DFT results

[HSE06] RuW₂Ta₂ in I4/mmm: calculated band gap = 0.00 eV
[HSE06] Ru₃Nb in I4/mmm: density of states within about 0.2 eV of the Fermi level = 0.800 states/eV per atom, mean Fermi velocity = 5.674 10⁵ m/s
[HSE06] NiAuAl2 in P3m1: volume = 14.9 Å³/atom
[r2SCAN+D3(BJ)] ordered CdS₀.₂₅Te₀.₇₅ in Amm2: formation energy = -0.56 eV/atom
[SevenNet-0 (machine-learned potential)] BiZn₂SbO₆ in R3̄ (remark: without LO-TO splitting): highest zone-center phonon frequency = 612 cm-1
[LDA] CuNiTe in F4̄3m, pressure: 10 GPa: density of states within about 0.2 eV of the Fermi level = 0.427 states/eV per atom, mean Fermi velocity = 7.081 10⁵ m/s
[PET-OMAD-S (machine-learned potential)] Pt₂W in Immm, -0.75% [100] uniaxial strain (remark: without LO-TO splitting): highest zone-center phonon frequency = 188 cm-1
[PBEsol0] alpha-germanium nitride, +1.2% [112̄0] uniaxial strain: calculated smallest direct gap = 4.467 eV
[PBEsol] GaMnNb in I4mm: longitudinal speed of sound in a polycrystal = 5.407 km/s, transverse speed of sound in a polycrystal = 2.465 km/s, elastic Debye temperature = 342.8 K
[vdW-DF2] barium hexafluorostannate in R3̄m: formation energy = -3.29 eV/atom
[PBEsol] Cu₃Au₂ in I4/mmm (remark: doubtful: the cell is unstable against strain in DFT): elastic constant C11 = 160.8 GPa, elastic constant C12 = 177.2 GPa, elastic constant C13 = 164.5 GPa, elastic constant C33 = 195.7 GPa, elastic constant C44 = 87.52 GPa
[HSE06+D3(BJ)] 3R-tungsten disulfide in R3m, under biaxial strain of -2.4% in the (0001) plane: calculated smallest direct gap = 2.788 eV; vs experiment: unstrained WS2 (3R, R3m): smallest direct gap 2.06 eV (77 K, A exciton transition energy, exciton binding not added)
[PBE0] HfSnS2Se2 in Imm2: calculated band gap = 1.31 eV
[LDA] YInI4 in C2/m: volume = 39.3 Å³/atom
[HSE06] GaAgPtPd in I4/mmm: calculated band gap = 0.00 eV
[PBE0] AgMn2GaSe4 in I-42m (remark: not the ground state): calculated band gap = 2.17 eV